Computed values

When the reaction 2/3 ScSi(s) + SiH2I2(g) → 2/3 ScI3(s) + 5/3 Si(s) + H2(g) is calculated with optB88-vdW//rev-vdW-DF2 (remark: not checked against measurements), the ΔE_elec of reaction is -2.22 eV, the Gibbs reaction energy at 200 °C, all gases at 1 bar each is -1.92 eV, the Gibbs reaction energy at 300 °C, all gases at 1 bar each is -1.86 eV and the Gibbs reaction energy at 400 °C, all gases at 1 bar each is -1.81 eV.
We ran optB88-vdW//rev-vdW-DF2 on the reaction Cu(hfac)(vtms)(g) + 3/2 (CH3)3CNH2(g) → Cu(s) + 1/2 Hhfac(g) + vtms(g) + 3/2 CH3C(CH2)CH3(g) + 3/2 HCN(g) + CO(g) + 3 HF(g) (Hhfac: hexafluoroacetylacetone (enol), hfac: hexafluoroacetylacetonate, vtms: vinyltrimethylsilane, SiC5H12) (remark: this method missed its lab check, putting depositions too far uphill) and found that its ΔE_elec of reaction is 3.58 eV, its Gibbs reaction energy at 200 °C, all gases at 1 bar each is -1.55 eV, its Gibbs reaction energy at 300 °C, all gases at 1 bar each is -2.52 eV and its Gibbs reaction energy at 400 °C, all gases at 1 bar each is -3.48 eV.
We ran rev-vdW-DF2 on the reaction Mo(C6H6)2(g) → Mo(s) + C6H6(g) + 3 C2H2(g) (remark: this method missed its lab check, putting depositions too far uphill) and found that its ΔE_elec of reaction is 5.68 eV, its Gibbs reaction energy at 200 °C, all gases at 1 bar each is 2.89 eV, its Gibbs reaction energy at 300 °C, all gases at 1 bar each is 2.36 eV and its Gibbs reaction energy at 400 °C, all gases at 1 bar each is 1.83 eV.
When the reaction WCl₅(g) + 5/2 HCHO(g) → W(s) + 5/2 CO(g) + 5 HCl(g), per W atom deposited is calculated with r²SCAN+rVV10//rev-vdW-DF2 (remark: this method missed its lab check, putting depositions too far uphill), the ΔE_elec of reaction is 1.91 eV, the Gibbs reaction energy at 200 °C, all gases at 1 bar each is -1.01 eV, the Gibbs reaction energy at 300 °C, all gases at 1 bar each is -1.53 eV and the Gibbs reaction energy at 400 °C, all gases at 1 bar each is -2.05 eV.
We ran rev-vdW-DF2 on the overall reaction 5 Ti(CH₃)Cl₃(g) + 24 SiH₂Cl₂(g) → Ti₅Si₃(s) + 21 SiHCl₃(g) + 11 H₂(g) + 5 CH₄(g) (remark: this method missed its lab check, putting depositions too far uphill) and found that its ΔE_elec of reaction is -4.79 eV, its Gibbs reaction energy at 200 °C, all gases at 1 bar each is -7.00 eV, its Gibbs reaction energy at 300 °C, all gases at 1 bar each is -7.45 eV and its Gibbs reaction energy at 400 °C, all gases at 1 bar each is -7.92 eV.
When the reaction Cu(acac)2(g) + 4 Al(CH3)3(g) → CuAl2(s) + 2 Al(acac)(CH3)2(g) + 8 CH3(g) (acac: acetylacetonate) is calculated with r²SCAN+rVV10//rev-vdW-DF2 (remark: this method missed its lab check, putting depositions too far uphill), the ΔE_elec of reaction is 7.24 eV, the Gibbs reaction energy at 200 °C, all gases at 1 bar each is 3.68 eV, the Gibbs reaction energy at 300 °C, all gases at 1 bar each is 3.06 eV and the Gibbs reaction energy at 400 °C, all gases at 1 bar each is 2.45 eV.
When the reaction Ir(CH2CHCH2)3(g) + 3/2 CH3OH(g) → Ir(s) + 3 CH3CHCH2(g) + 3/2 HCHO(g) is calculated with RPBE//rev-vdW-DF2 (remark: this method missed its lab check, putting depositions too far uphill), the ΔE_elec of reaction is -1.02 eV, the Gibbs reaction energy at 200 °C, all gases at 1 bar each is -2.99 eV, the Gibbs reaction energy at 300 °C, all gases at 1 bar each is -3.36 eV and the Gibbs reaction energy at 400 °C, all gases at 1 bar each is -3.73 eV.
When the reaction Ni(iPr-amd)2(g) + Al(CH3)3(g) + 1/2 H2(g) → NiAl(s) + 2 CH3CH(CH3)NC(CH3)NC(CH3)CH3(g) + 3 CH4(g) (iPr-amd: N,N'-diisopropylacetamidinate) is calculated with r²SCAN+rVV10//rev-vdW-DF2 (remark: this method missed its lab check, putting depositions too far uphill), the ΔE_elec of reaction is -2.46 eV, the Gibbs reaction energy at 200 °C, all gases at 1 bar each is -4.23 eV, the Gibbs reaction energy at 300 °C, all gases at 1 bar each is -4.58 eV and the Gibbs reaction energy at 400 °C, all gases at 1 bar each is -4.92 eV.
We ran rev-vdW-DF2 on the reaction Ti(C6H6)2(g) + 6 Al(CH3)2Cl(g) + 9/2 H2(g) → Al3Ti(s) + 3 Al(CH3)Cl2(g) + 2 C6H6(g) + 9 CH4(g) (remark: this method missed its lab check, putting depositions too far uphill) and found that its ΔE_elec of reaction is -6.96 eV, its Gibbs reaction energy at 200 °C, all gases at 1 bar each is -6.68 eV, its Gibbs reaction energy at 300 °C, all gases at 1 bar each is -6.78 eV and its Gibbs reaction energy at 400 °C, all gases at 1 bar each is -6.85 eV.
When the reaction Co(iPr-amd)2(g) + 5 SiH2Cl2(g) → CoSi2(s) + 3 SiCl2(g) + 6 C2H2(g) + 4 HCN(g) + 12 H2(g) + 4 HCl(g) (iPr-amd: N,N'-diisopropylacetamidinate) is calculated with r²SCAN+rVV10//rev-vdW-DF2 (remark: this method missed its lab check, putting depositions too far uphill), the ΔE_elec of reaction is 34.18 eV, the Gibbs reaction energy at 200 °C, all gases at 1 bar each is 15.33 eV, the Gibbs reaction energy at 300 °C, all gases at 1 bar each is 12.07 eV and the Gibbs reaction energy at 400 °C, all gases at 1 bar each is 8.78 eV.
When the reaction Pt(CH3)2(cod)(g) + 45/4 O2(g) → Pt(s) + 10 CO2(g) + 13/2 H2(g) + 5/2 H2O(g) (cod: 1,5-cyclooctadiene) is calculated with optB88-vdW//rev-vdW-DF2 (remark: this method missed its lab check, putting depositions too far uphill), the ΔE_elec of reaction is -44.81 eV, the Gibbs reaction energy at 200 °C, all gases at 1 bar each is -49.55 eV, the Gibbs reaction energy at 300 °C, all gases at 1 bar each is -50.34 eV and the Gibbs reaction energy at 400 °C, all gases at 1 bar each is -51.16 eV.
When the reaction Ti(C6H6)2(g) + 3/2 N2H4(g) → TiN(s) + 2 C6H6(g) + 2 NH3(g) is calculated with r²SCAN+rVV10//rev-vdW-DF2 (remark: this method missed its lab check, putting depositions too far uphill), the ΔE_elec of reaction is -5.92 eV, the Gibbs reaction energy at 200 °C, all gases at 1 bar each is -6.93 eV, the Gibbs reaction energy at 300 °C, all gases at 1 bar each is -7.12 eV and the Gibbs reaction energy at 400 °C, all gases at 1 bar each is -7.31 eV.
We ran optB88-vdW//rev-vdW-DF2 on the reaction Ti(CH3)2Cp2(g) + 16 H2(g) → Ti(s) + 12 CH4(g) (remark: this method missed its lab check, putting depositions too far uphill) and found that its ΔE_elec of reaction is -11.28 eV, its Gibbs reaction energy at 200 °C, all gases at 1 bar each is -6.69 eV, its Gibbs reaction energy at 300 °C, all gases at 1 bar each is -6.23 eV and its Gibbs reaction energy at 400 °C, all gases at 1 bar each is -5.71 eV.
We ran RPBE//rev-vdW-DF2 on the reaction Mo2N(s) + MoO2Br2(g) → MoBr2(s) + MoO2(s) + MoN(s) (remark: this method missed its lab check, putting depositions too far uphill) and found that its ΔE_elec of reaction is -0.66 eV, its Gibbs reaction energy at 200 °C, all gases at 1 bar each is 0.60 eV, its Gibbs reaction energy at 300 °C, all gases at 1 bar each is 0.85 eV and its Gibbs reaction energy at 400 °C, all gases at 1 bar each is 1.10 eV.
We ran r²SCAN+rVV10//rev-vdW-DF2 on the reaction Ti(CH3CH(CH3)O)4(g) + 2 Al(N(CH3)2)3(g) → TiAl(s) + AlH(N(CH3)2)2(g) + 4 CH3CHCH2(g) + 4 HCN(g) + 4 CO(g) + 23/2 H2(g) (remark: this method missed its lab check, putting depositions too far uphill) and found that its ΔE_elec of reaction is 26.08 eV, its Gibbs reaction energy at 200 °C, all gases at 1 bar each is 7.93 eV, its Gibbs reaction energy at 300 °C, all gases at 1 bar each is 4.85 eV and its Gibbs reaction energy at 400 °C, all gases at 1 bar each is 1.76 eV.
We ran RPBE//rev-vdW-DF2 on the reaction Rh(acac)3(g) + 3/2 chd(g) → Rh(s) + 3 Hacac(g) + 3/2 C6H6(g) (Hacac: acetylacetone (enol), acac: acetylacetonate, chd: 1,3-cyclohexadiene) (remark: this method missed its lab check, putting depositions too far uphill) and found that its ΔE_elec of reaction is -1.70 eV, its Gibbs reaction energy at 200 °C, all gases at 1 bar each is -3.52 eV, its Gibbs reaction energy at 300 °C, all gases at 1 bar each is -3.87 eV and its Gibbs reaction energy at 400 °C, all gases at 1 bar each is -4.20 eV.